Computed values

layer of adsorbed CH on the Al/Cu-terminated (101) facet of θ-CuAl2, 1.41 nm² of surface per periodic cell | optB88-vdW//rev-vdW-DF2 (remark: not checked against measurements) | E_form per adsorbate (mean, 0.7 nm⁻², reference states CH4(g), H2(g)): 1.58 eV | E_form per adsorbate (mean, 2.1 nm⁻², reference states CH4(g), H2(g)): 1.51 eV
alpha-Al2O3 (R-3c), Rh on Al's site, charge +1, spin 1/2, about C1 symmetry, nucleus: Al with 6 O at 1.83 to 2.01 Å, 2.84 Å from the atom with the most spin | r2SCAN on HSE06 geometries | ²⁷Al CQ: -2.41 MHz | N↑ − N↓ in the atom's Voronoi cell: 0.002 electrons
adsorbate-free monoclinic ZrO2(-111) surface, ordered monolayer of the amine C10H6F17N (R-NH2 → RNH2*, R = 1H,1H,2H,2H-perfluorodecyl), packing density 3.38 molecules/nm², 3 per supercell | rev-vdW-DF2 (remark: this kind of calculation missed its lab check; such changes were mostly too negative) | coating-induced work function change Δφ from the vacuum level shift under flat-band conditions: -1.05 eV
non-crystalline Ga-Zn oxide of metal composition Ga:Zn = 5:1, O atom (bonded to 2 Ga and 1 Zn at 1.80 to 2.03 Å), quenched sample no. 7, free of defects | HSE06 on r2SCAN geometries (remark: such values missed their lab check; a learned potential made the glass) | NQCC C_Q for ¹⁷O: 4.09 MHz
pristine anatase TiO2(101), N atom (bonded to H and 2 C; donating an H bond to O) of intact adsorbed pyrrole, coverage 0.86 × 10¹⁴ cm⁻² | r2SCAN ΔSCF on r2SCAN+rVV10 geometries | N 1s BE (vs. E_vac of the adsorbate-free surface, one-point calibration to experiment): 405.43 eV
α-cristobalite SiO2(101) with 4.9 Si-H per nm², surface Si atom (bonded to 3 O, and to O of the adsorbate; 0.5 Å below the adsorbate-free surface's top heavy atom) beside reacted acetic acid (turned into C2H5O2 (with H from the slab, on Si)), coverage 0.61 per nm² | r2SCAN+rVV10 (remark: other products may be lower) | smallest bond length d(Si–O): 1.61 Å | length of the longest silicon–oxygen bond: 1.62 Å | bond length between surface Si and adsorbate O: 1.62 Å
fluorine-assisted activation H2* + F* → HF* + H* on Ir(211) precovered with 14.6 F per nm², 1.09 nm² of surface per periodic cell | harmonic transition-state theory on RPBE//rev-vdW-DF2 (remark: the layer rearranges into a higher form than its reference, and a lower one may exist; the layer has a lower arrangement that the search missed; a lower minimum lies just before the saddle) | lg(kf/s⁻¹) at 200 °C, site-normalised, unit coverages: 5.9 | lg(kf/s⁻¹) at 300 °C, site-normalised, unit coverages: 6.4 | lg(kf/s⁻¹) at 400 °C, site-normalised, unit coverages: 6.8
Ge vacancy defect near the (001) Ge/Al2O3 interface, 3.3 Å into the germanium beneath its Al2O3-covered top (001) surface (interface 1), position bonded to 4 Ge | hybrid DFT (HSE06) (remark: one site in one model; not converged with the cell's size; this method missed its lab check) | effective U for charge state -3: 0.27 eV
Ti diffusion along the Σ9 (221)[1-10] symmetric tilt grain boundary in fcc Al | DFT (r2SCAN) (remark: this method missed its lab check) | Em of the Ti–vacancy complex on Al sites, ∥ [1-10]: 1.29 eV | Em of the Ti–vacancy complex on Al sites, ∥ [11-4]: 1.29 eV | Em of the Ti interstitial/interstitialcy along [1-10]: 0.80 eV | Em of the Ti interstitial/interstitialcy along [11-4]: 1.14 eV
Si-O bond breaking by HF2⁻(aq) in SiO2 modeled as a Si(OSiH3)F2-OSiH3 cluster, 4 additional explicit water molecules, 1 M etchant, associative mechanism | ωB97M-V/C-PCM//B3LYP-D4 (remark: this method missed its lab check; in ωB97M-V/SMD it lies below a neighboring minimum, so is no barrier from that side) | G(TS1) − G(separated reactants) for Si–F formation at 25 °C: 32.1 kJ/mol | TS3 free energy referenced to the free reactants (H transfer, 25 °C): -6.4 kJ/mol
neutral aqueous hydrolysis of Si(OH)2F–OSiH3 (a cluster mimicking SiO2) at the Si–O bond, 1 additional explicit water molecule(s), neat water, associative pathway | LC-ωPBE-D3(BJ)/SMD//B3LYP-D4 (remark: this method missed its lab check) | Gibbs energy of activation at 25 °C taken as the largest increase from the reactants or any preceding minimum: 80.1 kJ/mol | per-bond log10 TST rate (rate in s⁻¹) in water alone at T = 25 °C: -1.2
non-crystalline In–Ga–Zn oxide with [In]:[Ga]:[Zn] = 3:2:1, In atom (neighbours O at 2.06, 2.13, 2.25 and 2.54 Å; H at 1.71 Å; nearest metal Zn at 3.05 Å; 1.71 Å from the defect) at an O vacancy with one H 2.8 Å away (charge -1; as H on metal; the missing O was bonded to 4 In; the metals nearest to the vacant site are In at 1.7 Å, In at 2.0 Å, In at 2.2 Å, In at 2.4 Å and Ga at 3.4 Å) | HSE06 ΔSCF on r2SCAN geometries (remark: not checked against measurements; a learned potential made the glass; it may ionize in a larger cell; metals trap two of the electrons, and in HSE06 such forms are almost never as stable as charge +1; without the cell's charged background, about 0.2 eV higher per unit of positive charge) | XPS chemical shift ΔEb of the In 3d level relative to its mean in the defect-free film: -0.23 eV